Simulation summary

GGA-PBEsol gives CaGaAsO (P63mc) (on the lattice of CaAlAsO) (remark: without LO-TO splitting) a highest zone-center phonon frequency of 627 cm⁻¹. r²SCAN predicts that Ba3Al2MoO9 (P-3m1) (at 2 GPa) has a lowest optical phonon at the zone centre (negative if imaginary) of 101.8 cm⁻¹.